Computed values

formula; space group; system; theory; remark; result
GdZnAsO; P4/nmm; (102) surface, ending in ZnO over As; DFT (r2SCAN); -; "ESS − EV (filled surface states) 0.32 eV; azimuthally averaged tensile surface stress 1.3 N/m"
YMgInS4; Imma; Y vacancy, in the growth that favours it most; r²SCAN with HSE06 band edges; further charges may be stable; E_form (EF at midgap) 2.48 eV
Gd2Ti2O7; Fd-3m; Gd migration by the vacancy mechanism, charge: 3, path: the easiest; r²SCAN on a learned potential's paths; -; migration barrier 2.81 eV
TTCP (Ca4O(PO4)2); P2_1; (001)-oriented surface, top layer a half-occupied layer of Ca2O6, then O, from the bulk band edges; hybrid DFT (HSE06); -; E_vac − E_VBM 6.51 eV